{"formula": "VNi2Al", "sg": "Fm-3m", "case": "(110) surface, 6.1 Å film", "xc": "r2SCAN", "average DOS within approximately ±0.2 eV of the Fermi level [states/eV per atom]": 1.067}